Simulation summary

r2SCAN meta-GGA predicts that a Cᵢ-V_Zr pair in AlZr (Cmcm) (remark: not checked against measurements; only metastable, as the same atoms are lower as a pair) has a relative formation energy of C (most stable site = 0) under extreme Zr-rich conditions, at which a native defect forms at no energy cost of 4.15 eV, a relative formation energy of C (most stable site = 0) under extreme Al-rich conditions, at which a native defect forms at no energy cost of 2.81 eV and a formation energy above that of the most favorable C site, for chemical potentials at the middle of their allowed range of 3.48 eV.